| Compound | Space group | System | Functional | Remark | Result |
|---|---|---|---|---|---|
| Co4InSe8 | I-4m2 | Te substituting for Se (3-fold site), 1 in 16 | r2SCAN | - | substitutional energy 0.23 eV |
| MnCaOS | Cmc2$_{1}$ | neutral interstitial H, 32 atoms per supercell, pure elements as reference | BEEF-vdW | not the ground state; doubtful: it includes the strain energy of another functional's geometry | E$_{f}$ 0.58 eV |
| Cs2LiAgBr2Cl2 | Pmm2 | - | N12 | - | median optical excitation energy 8.757 eV |
| Pt2Cu3 | P4/mmm | - | SCAN | doubtful: it includes the strain energy of another functional's geometry | E$_{form}$ -0.15 eV/atom |
| Mo$_{3}$S$_{5}$Se | P3m1 | neutral S-on-Se antisite, 36 atoms per supercell, pure elements as reference | optB88-vdW | doubtful: it includes the strain energy of another functional's geometry | E$_{f}$ -0.91 eV |
| CuTlSe | P4/nmm | two-dimensional (2D) nanosheet, 1-layer slab | r2SCAN+rVV10 | - | E$_{form}$ -0.22 eV/atom |
| K$_{3}$H$_{2}$GeNO$_{3}$ | P$\bar{1}$ | - | HSE06 | - | unit-cell parameter a 6.411 angstrom; unit-cell parameter b 6.726 angstrom; lattice parameter c 7.219 angstrom |
| Pb$_{4}$SeTe$_{3}$ | Pm | neutral Se-on-Te antisite (site 2 of 3), 32 atoms per supercell, pure elements as reference | PBEsol | - | E$_{f}$ -0.29 eV |